First-principles data

| Crystal | Symmetry | Case | Functional | Remark | Result |
|---|---|---|---|---|---|
| amorphous In-Ga-Zn oxide (In:Ga:Zn = 2:2:1) | - | O atom (bonded to 3 In and 1 Ga; 3.07 Å from the defect) at interstitial H (charge -1; as H on metal; nearest metals In at 1.8 Å, Ga at 1.9 Å, Zn at 3.3 Å, In at 3.4 Å and In at 3.4 Å) | r2SCAN | such values missed their lab check; a learned potential made the glass; usually not the lowest form at this charge; includes a lasting rearrangement of the glass | oxygen-17 quadrupolar coupling C_Q -2.39 MHz; electric field gradient asymmetry parameter 0.66 |
| Sc in place of Al at the 180° domain wall on (10-10) in wurtzite AlN | - | the zigzag inversion boundary IDB*, charge 0, one defect per 93 Å² of wall, wall moving held flat | LDA on r2SCAN+rVV10 geometries | not checked against measurements | energy barrier for the DW to step through the point defect, easy direction of motion 2.910 eV; activation energy for the domain wall to step through the defect (harder direction) 3.033 eV; highest overall energy barrier for domain-wall motion past the defect in the easier direction 3.070 eV; Ea for domain-wall motion past the defect (overall, hard direction) 3.086 eV; domain-wall propagation barrier in the absence of the defect, at equal wall area 2.976 eV |
| Ru_i in amorphous ZrO₂ | - | charge 0, mean over cells | r2SCAN | a learned potential made the glass | Bader charge of Ru at the start of migration 0.34 e; total magnetic moment in the initial state of migration 0 μB; closest-atom distance from Ru at the starting site for migration 2.07 Å; glass strain energy at the initial minimum of the migration path 1.20 eV |
| Au | #225 | jump of one solute Ga atom into a neighboring Au vacancy, 2.92 Å jump with fractional vector 0, 0.5, 0.5 | LAK + a wind-force scattering model | the same calculation in r2SCAN missed its lab check | K (= Z*w·ρ, j ∥ jump direction, negative along the electron flow) -275 μΩ cm |
| an isolated pair of neutral P and Ti atoms | - | lowest electronic state found, relative to the separate atoms | scalar-relativistic CCSD(T) | not checked against measurements; less sure, as one determinant describes the pair poorly | E_int at R = 1.6 Å 2.526 eV; E_int at R = 2 Å -2.161 eV |
| sublimation Zn2(C6H19N4Si)2(Et)2(s) → Zn2(C6H19N4Si)2(Et)2(g) (C6H19N4Si has SMILES CN(C)[Si]([NH-])(N(C)C)N(C)C) | - | molecular crystal, space group P21/c, 2 formula units per primitive cell | rev-vdW-DF2 | this method missed its lab check on differences between like compounds; this functional's sublimation energies depend on the pseudopotentials | static sublimation energy without vibrational contributions 162.3 kJ mol⁻¹; estimated sublimation enthalpy ΔH_sub at 298 K (static ΔE_sub − 2RT) 157.3 kJ mol⁻¹; negative of the intermolecular lattice energy 167.4 kJ mol⁻¹; molecular relaxation energy (gas-phase minimum minus isolated molecule at its crystal geometry) -5.1 kJ mol⁻¹ |
| 2×1 reconstruction of the clean Si(001) surface | - | reaction Si2H6(g) → Si2H5* + H* (dissociative adsorption; Si2H5 goes to the C atom and H to the Si atom) at the two atoms of one dimer (bare Si and bare C), 2.36 nm² cell | HSE06-D3(BJ)//r2SCAN+rVV10 | not checked against measurements | adsorption energy before reaction (negative if bound) -0.68 eV; reaction energy relative to the separated reactants -2.75 eV |
| bare C54-phase TiSi₂(001) | - | inhibitor layer of aniline (bound by aniline → C6H6N* + H*), 1.57 nm² cell | rev-vdW-DF2//r2SCAN+rVV10 | r2SCAN+rVV10 missed its lab check on layers' densities and losses; the full layer is bonded otherwise than a lone molecule; the slab has a lower form | mean reaction energy of the molecules added between 3.8 and 4.5 per nm² -0.93 eV |
| O-deficient site (V_O) with added H close to the a-HfO₂/a-In₂O₃ interface | - | 1.0 Å into the amorphous HfO2 from interface 1 | HSE06 | one site in one model; shallow levels aren't counted; the passivant doesn't stay bonded at the defect; a nearby site is lower; a lower state of another sort isn't counted; its depth differs with its charge | charge state stable throughout the band gap of amorphous In₂O₃ 3 e |
| gaseous Ir(cod)(C5H5) | - | from the crystal with space group P21/c, 4 formula units per primitive cell, hypothetical packing copied from the Co analogue | rev-vdW-DF2 | - | magnitude of the molecular dipole 0.74 D; average Ir-C bond distance 2.202 Å |
| amorphous Ta2O5 with 4.7 OH per nm² | - | tricarbonyl(trimethylenemethane)ruthenium adsorbed on a full inhibitor layer of acetylacetone (enol) (bound by Hacac + OH* → C5H7O2* + H2O; 3.1 per nm²), 1.27 nm² cell | transition-state theory on HSE06-D3(BJ)//r2SCAN+rVV10 | not checked against measurements; one patch of a glass that a learned potential made; the slab has a lower form; with estimated vibrations | Arrhenius activation energy of molecular desorption at 250 °C 0.62 eV; log10 of the rate constant for non-dissociative desorption in s⁻¹ at 150 °C 10.1; log10 of the rate constant for non-dissociative desorption in s⁻¹ at 250 °C 11.6; log10 of the rate constant for non-dissociative desorption in s⁻¹ at 350 °C 12.5 |
| dicobalt hexacarbonyl tert-butylacetylene adsorbed on bare anatase TiO2(101) | - | coverage 0.52 per nm², intact | r2SCAN+rVV10 | - | net charge of the adsorbed species by Bader partitioning 0.02 e; vacuum level shift upon adsorption -0.32 eV |
| non-polar orthorhombic HfO₂ (space group Pbcn) | - | clamped to the polar phase's (111) plane at +2% biaxial strain, in its own lowest orientation | PBEsol | not checked against measurements | film energy relative to the polar orthorhombic phase (Pca2_1) film 53.1 meV per formula unit |
| one copper atom incorporated on the iridium sublattice of IrSi at 3.5 Å below the silicon-terminated (011) face | - | axes b < a < c | RPBE on rescaled rev-vdW-DF2 geometries | the same calculation in rev-vdW-DF2 missed its lab check on pure metals | formation energy of substitutional Cu on the Ir site (referenced to the elemental solids) 0.72 eV |
| gas-phase reaction HfCp2Cl2 + SiH3OSiOSiH3 → Hf(SiCl(OSiH3)2)Cp2Cl | - | second reactant: a molecular model of a twofold Si, which is a silylene; surface modeled: silica | transition-state theory with Eckart tunneling on PBE0-D3(BJ)//ωB97X-D3(BJ) | not checked against measurements; overstated, as the saddle lies below the reactants | log₁₀ of the second-order rate constant (cm³ molecule⁻¹ s⁻¹) in the infinite-pressure limit at 100 °C -12.5; log₁₀ of the second-order rate constant (cm³ molecule⁻¹ s⁻¹) in the infinite-pressure limit at 200 °C -13.4; log₁₀ of the second-order rate constant (cm³ molecule⁻¹ s⁻¹) in the infinite-pressure limit at 300 °C -13.9; log₁₀ of the second-order rate constant (cm³ molecule⁻¹ s⁻¹) in the infinite-pressure limit at 400 °C -14.2 |
| unsupported 5-cation-layer (101) slab cleaved from ferroelectric o-ZrO₂ (Pca21) | - | polar axis c, bare, faces named by its polarization as cut | one-shot HSE06 on r2SCAN+rVV10 orbitals and geometries | not checked against measurements; the film left that phase as it relaxed, and what it became depends on the search | surface excess energy per unit area relative to the parent crystal, averaged over both sides 1.576 J/m²; E_rel (reference: bulk monoclinic P21/c) 791.8 meV per cation |
| H-covered Si(001)-2×1 | - | reaction Si2H6(g) + H* → SiH3* + SiH4(g) (exchange with a surface group; the molecule's Si atom gives one of its own H atoms to the leaving group, and takes the surface's) at a surface Si atom, 2.36 nm² cell | r2SCAN+rVV10 | not checked against measurements | adsorption energy before reaction (negative if bound) -0.34 eV; E_rxn (separated products vs. separated reactants) -0.29 eV; ΔE_rxn from the separated reactants to the adsorbed products, prior to desorption -0.43 eV; E_des (product) 0.14 eV |
| cubic InP | #216 | In vacancy, charge -2, spin 1/2, about C3v symmetry, nucleus: P with 3 In at 2.56 Å, with the most spin | HSE06 | the isotropic part lacks core polarization | ³¹P Fermi contact hyperfine constant 319 MHz; axial hyperfine parameter b of phosphorus-31 (with A∥ = a + 2b) 238 MHz |
| Ge(111) with one Cl on each top Ge atom | - | etch step (*Ge)2GeCl2 → the surface without it + GeCl2(g) (GeCl2 leaving; once the site has reacted with 1 HCl), 1.25 nm² cell | transition-state theory on rev-vdW-DF2//r2SCAN+rVV10 | r2SCAN+rVV10 missed its lab check on barriers; includes the strain of a crowded layer; the products lie above the transition state | log10 k for crossing the barrier at 25 °C (k in s⁻¹) 8.2; log10 k for crossing the barrier at 250 °C (k in s⁻¹) 10.9 |
| electron-induced dipolar dissociation of gaseous WF(NH₂) into F⁻ and W(NH₂)⁺ | - | - | r2SCAN-D4//ωB97X-D3(BJ) | not checked against measurements; a ground state's spin is unsure | thermochemical threshold Eth(0 K) 9.31 eV |
| Cl on O's site in amorphous In-Ga-Zn oxide (In:Ga:Zn = 1:3:6) | - | mean over sites | DD-PBE0 | a learned potential made the glass; not checked against measurements | reaction energy for filling the oxygen vacancy with ½Cl₂ (charge state 0 → +1, Fermi level at the CBM, negative if favorable) -1.35 eV; reaction energy for filling the oxygen vacancy with ½Cl₂ (charge state +2 → +1, Fermi level at the CBM, negative if favorable) -2.77 eV |
| dissociation of surface-bound cyclo[CCHCHCHCHCH] into cyclo[CCCHCHCHCH]* and H* on Al₃Ti(110) terminated by Al | - | - | harmonic transition-state theory on optB88-vdW//rev-vdW-DF2 | the same calculation in rev-vdW-DF2 missed its lab check on barriers | log₁₀ of the forward rate constant kf (s⁻¹) at 200 °C 4.9; log₁₀ of the forward rate constant kf (s⁻¹) at 300 °C 6.3; log₁₀ of the forward rate constant kf (s⁻¹) at 400 °C 7.2; common logarithm of the rate constant of the back reaction in s⁻¹ per site, at 300 °C and unit coverages 7.7 |
| wurtzite Al₀.₆₇Sc₀.₃₃N doped with 8.33% B on the cation sites | - | (0001) film at -1% biaxial strain, one quasi-random Al28Sc16B4N48 cell, single domain | PBEsol | the same calculation in r2SCAN+rVV10 missed its lab check | substrate-clamped piezoelectric constant d33,f in the out-of-plane direction 10.29 pm/V |
| HF adsorbed on fluorinated α-Al2O3(1-102), with 8.2 terminal F and 8.2 bridging F per nm² | - | coverage 0.82 per nm², intact | r2SCAN+rVV10 | partly dissociated, with a bond stretched by over 18%; the surface is metastable, as it has a lower form; a bond of the surface opens | shortest F(adsorbate)-Al(surface) bond length 1.78 Å; shortest F-H···F hydrogen bond length, from the adsorbate's H to the acceptor 1.19 Å; largest-magnitude change in F-H bond length on adsorption (signed) 0.185 Å |
| non-crystalline Ga-Zn oxide of metal composition Ga:Zn = 1:2 | - | O atom (bonded to 1 Ga and 2 Zn; to 1 Ga and 3 Zn without the defect; 2.85 Å from the defect) at an O vacancy (charge +2; the missing O was bonded to 1 Ga and 2 Zn; nearest metals Zn at 2.5 Å, Zn at 2.5 Å, Ga at 2.9 Å, Ga at 3.1 Å and Ga at 3.4 Å) | HSE06 on r2SCAN geometries | such values missed their lab check; a learned potential made the glass; includes a lasting rearrangement of the glass | oxygen-17 quadrupolar coupling C_Q 6.14 MHz |
| LiAg₂Al | #225 | averaged over orientations, single crystal with fully diffuse surfaces | RPBE + a Boltzmann size-effect model | not checked against measurements; its bulk resistivity comes from a calculation that missed its lab check | square-wire resistivity at 295 K and 5 nm linewidth 22.9 μΩ cm; square-wire resistivity at 295 K and 10 nm linewidth 14.1 μΩ cm; square-wire resistivity at 295 K and 20 nm linewidth 9.60 μΩ cm; square-wire resistivity at 295 K and 50 nm linewidth 6.92 μΩ cm |
| amorphous SiO₂ with 4.1 OH per 100 Å² of surface | - | reaction O-H* + ZrCl4 → O-ZrCl3* + HCl at a full inhibitor layer of (dimethylamino)trimethylsilane (bound by SiMe3(NMe2) + H* → SiC3H9* + C2H7N; 2.8 per nm²), 1.45 nm² cell | HSE06-D3(BJ)//r2SCAN+rVV10 | not checked against measurements; one patch of a glass that a learned potential made; the slab has a lower form | ETS − E(separated reactants) 0.64 eV; activation energy from the adsorbed state 1.34 eV; change in transition-state energy on inhibition, inhibited minus uninhibited, most favourable site on each surface 1.36 eV; E(adsorbed products) − E(separated reactants) 0.42 eV; reaction energy including product desorption, relative to the separated reactants 0.14 eV |
| CsCl-type PdBe | - | r2SCAN structure | r2SCAN | the lattice has imaginary phonons at 295 K in one or more functionals | ballistic conductance per unit area across the (001) plane 0.932 ×10¹⁵ S/m²; ballistic conductance per unit area across the (110) plane 0.925 ×10¹⁵ S/m²; ballistic conductance per unit area across the (111) plane 0.961 ×10¹⁵ S/m² |
| bare Mo(110) | - | C atom (in C8H13Pt; bonded to 3 H and Pt) of the adsorbed product of the step Pt(MeCp)Me3 → Pt(MeCp)Me2* + Me*, coverage 0.89 per nm² | PBEsol ΔSCF on r2SCAN+rVV10 geometries | not checked against measurements; the product may have lower forms; a charge-transfer final state, so the main line may lie higher | C 1s core-level shift (CLS) referenced to C bonded to 3 H and Pt in a free MeCpPtMe3 molecule, with the adsorbate-free substrate's work function added -1.11 eV |
| gas-phase reaction Sr(NMe2)2 → SrH(NMe2) + MeN=CH2 | - | - | CCSD(T)//PBE0-D3(BJ) | not checked against measurements | reaction enthalpy at 298 K 162.5 kJ mol⁻¹ |
| the gas-phase reaction HfF(OMe)3 → Hf(OMe)3 + F | - | - | PBE0-D3(BJ) | not checked against measurements | ΔH_diss(298 K) of the bond 646.1 kJ mol⁻¹; ΔrS(298 K, 1 bar) 173 J/(mol K) |
| full-Heusler Ni2HfSn | Fm-3m | r2SCAN structure | PBEsol + Boltzmann transport with a constant relaxation time | the same calculation in r2SCAN missed its lab check on Hall coefficients for a constant mean free path | ordinary low-field Hall coefficient RH at 295 K (negative for electrons) 1.91 ×10⁻¹⁰ m³/C |